Q: What does PBE+U give for CrCuCs2F6 [I4/mmm]?
A: The energy of formation is -2.7 eV per atom.

Q: What does MACE-MPA-0 (machine-learned potential) give for NbSiCSn [P3m1]?
A: The energy of formation is 0.4 eV per atom.

Q: What does PBE give for PtCoFeTi [P4mm]?
A: The energy of formation is -0.4 eV per atom.

Task: estimate the PET-OMat-S (machine-learned potential) result for ordered Zr0.5Ti0.5Si2 [F222].
Answer: energy of formation -0.5 eV per atom

Q: What does SevenNet-0 (machine-learned potential) give for L21 SnFe2V (remark: not the ground state)?
A: The energy of formation is -0.1 eV per atom.

Task: estimate the PBEsol result for SnGe2S3 [I4/mmm].
Answer: energy of formation -0.3 eV per atom

Task: estimate the PBE+D3(BJ) result for Al2PBr [R3m].
Answer: energy of formation -0.2 eV per atom

Q: What does r2SCAN give for ordered Mg0.25Zn0.75S [R-3m]?
A: The energy of formation is -0.9 eV per atom.

Q: What does SevenNet-l3i5 (machine-learned potential) give for Ga2PdLi [Fm-3m]?
A: The energy of formation is -0.5 eV per atom.

Q: What does MACE-MPA-0 (machine-learned potential) give for MgNa2Si2O6 [R-3]?
A: The energy of formation is -2.5 eV per atom.

Task: estimate the LDA result for AlIn2Sb3 [P3m1].
Answer: energy of formation -0.1 eV per atom

Task: estimate the WC result for TiZrBa2O6 [P4mm] (remark: doubtful: it includes the strain energy of another functional's geometry).
Answer: energy of formation -3.5 eV per atom